Computed values

Ca2Pd3Ga in R-3m was studied in DFT-HSE06, where its C33 equals 170.1 GPa, its C44 equals 22.16 GPa, its Poisson's ratio from the Hill-averaged bulk and shear moduli equals 0.322, its polycrystalline longitudinal elastic wave velocity vl equals 4.437 km s⁻¹, its transverse wave speed cT in a polycrystalline solid equals 2.276 km s⁻¹ and its Debye characteristic temperature from elastic data equals 284.2 K. HfTaCS in P-6m2 was studied in DFT-PBEsol, where its C33 equals 362.8 GPa, its C44 equals 156.8 GPa, its Poisson's ratio from the Hill-averaged bulk and shear moduli equals 0.244, its polycrystalline longitudinal elastic wave velocity vl equals 5.612 km s⁻¹, its transverse wave speed cT in a polycrystalline solid equals 3.266 km s⁻¹ and its Debye characteristic temperature from elastic data equals 449.6 K. Within DFT-PBEsol, Ti4CoCu3 in P4mm is found to have a C33 of 191.0 GPa, a C44 of 92.95 GPa, a Poisson's ratio from the Hill-averaged bulk and shear moduli of 0.321, a polycrystalline longitudinal elastic wave velocity vl of 5.882 km s⁻¹, a transverse wave speed cT in a polycrystalline solid of 3.022 km s⁻¹ and a Debye characteristic temperature from elastic data of 422.6 K. Within DFT-PBEsol, NaSrGaF6 in P312 is found to have a C33 of 70.76 GPa, a C44 of 36.62 GPa, a Poisson's ratio from the Hill-averaged bulk and shear moduli of 0.308, a polycrystalline longitudinal elastic wave velocity vl of 4.938 km s⁻¹, a transverse wave speed cT in a polycrystalline solid of 2.599 km s⁻¹ and a Debye characteristic temperature from elastic data of 354.4 K.